PET-OMat-S (machine-learned potential) gives CaRuPdIn in F-43m a lowest optical phonon at the zone centre (negative if imaginary) of 111.3 cm⁻¹.
GGA-PBEsol predicts that Ca2Cu4Te3Se in Cm (at 1.5 GPa) has a lowest optical phonon at the zone centre (negative if imaginary) of 38.78 cm⁻¹.